Calculated properties

Compound & Space group & System & Theory & Remark & Ionization energy [eV] \\
\hline
LN-type ZnSnO$_{3}$ & - & (0001) surface, top layer a half layer of Sn, then Zn, from the bulk band edges & r²SCAN & - & 6.57 \\
Zn$_{3}$BeTe$_{4}$ & I$\bar{4}$2m, tetragonal & (110) surface, top layer ZnBeTe$_{2}$, then Te, from the bulk band edges & r2SCAN+rVV10 & - & 5.43 \\
Na$_{2}$Te$_{2}$O$_{5}$ & C2/c, monoclinic & (100) surface, top layer O, then NaO, from the bulk band edges & HSE06 & - & 6.16 \\
MgZnMnF$_{6}$ & P$\bar{3}$1c, trigonal & (10$\bar{1}$2) surface, top layer 2 F, then 2 F and MgZn, from the bulk band edges & r2SCAN+U & - & 7.29 \\
Cu$_{2}$ZnSiTe$_{2}$S$_{2}$ & C2, monoclinic & (110) surface, top layer a half layer of Zn, then S, from the bulk band edges & HSE06 & - & 5.92 \\
C24H22Na2O12P4 & P-1 & (001) surface, ending in Na over O, from the bulk band edges & HSE06 & - & 5.49 \\
CuInSnSe$_{4}$ & I$\bar{4}$, tetragonal & (001) surface, top layer Sn, then 2 Se, from the bulk band edges & HSE06 & - & 5.03 \\
Ga3AlN4 & Pm & (011) surface, ending in Ga2N2 over GaAlN2, from the bulk band edges & HSE06 & - & 6.42 \\
C$_{4}$H$_{8}$K$_{2}$N$_{4}$NiO$_{10}$ & P2$_{1}$/c, monoclinic & (11$\bar{1}$) surface, top layer O (out of CHON), then a half layer of C$_{2}$O$_{2}$, H$_{2}$O$_{2}$, KHO$_{2}$N, C, CHN (out of CHON) and KHO, from the bulk band edges & HSE06 & - & 5.95 \\
Hg$_{3}$ZrS$_{2}$Cl$_{6}$ & P2$_{1}$/c, monoclinic & (11$\bar{1}$) surface, top layer Hg, then Cl, from the bulk band edges & HSE06 & - & 7.95 \\
ZrAuIn & F$\bar{4}$3m, cubic & (311) surface, top layer Au, then Zr, from the bulk band edges & HSE06 & - & 3.99 \\
BaGa(BO3)F2 & P63/m & (0001) surface, ending in F over Ba, from the bulk band edges & r²SCAN & - & 6.42 \\
SrBi$_{2}$Te$_{4}$ & R$\bar{3}$m, rhombohedral & (0001) surface, top layer Te, then Bi, from the bulk band edges & r2SCAN+rVV10 & - & 5.33 \\
AgBiCu$_{2}$F$_{8}$ & I422, tetragonal & (001) surface, top layer a half layer of Cu, then 4 F, from the bulk band edges & r²SCAN & - & 6.88 \\
(110) ZnMnAl4Se8 surface & No. 81 & outermost layer MnAlSe2 (out of ZnMnAl2Se4), subsurface Al2Se4, from the bulk band edges & HSE06 & - & 7.15 \\
GeAs4Se7 & P-3m1 & (10-14) surface, ending in Se over Se and GeAs4Se3, from the bulk band edges & HSE06 & - & 4.95 \\
ordered Cd$_{0.5}$Zn$_{0.5}$O & Pna2$_{1}$, orthorhombic & (110) surface, top layer ZnO, then ZnO, from the bulk band edges & HSE06 & - & 7.15 \\
CsSmS$_{2}$ & R$\bar{3}$m, rhombohedral & (10$\bar{1}$4) surface, top layer S, then CsSm, from the bulk band edges & HSE06 & 4f levels left out & 5.04 \\
InSe & Pnnm, orthorhombic & (010) surface, top layer Se, then In, from the bulk band edges & HSE06 & - & 6.32 \\
CuHg$_{2}$AlTe$_{4}$ & Pmn2$_{1}$, orthorhombic & (110) surface, top layer Al, then Te, from the bulk band edges & HSE06 & - & 5.19 \\
wurtzite BAs & - & (10$\bar{1}$1) surface, top layer B, then As, from the bulk band edges & r²SCAN & - & 4.74 \\
SnN2Se2 & C2/m & (001) surface, ending in Se over Sn, from the bulk band edges & r2SCAN+rVV10 & - & 6.35 \\
Ag$_{4}$Bi$_{2}$O$_{5}$ & Pnna, orthorhombic & (001) surface, top layer Bi$_{2}$O$_{2}$, then Ag (out of AgO), O (out of AgO) and 2 O, from the bulk band edges & HSE06 & - & 5.09 \\
zircon-type YPO$_{4}$ & - & (101) surface, top layer Y, then 2 O, from the bulk band edges & HSE06 & - & 6.31 \\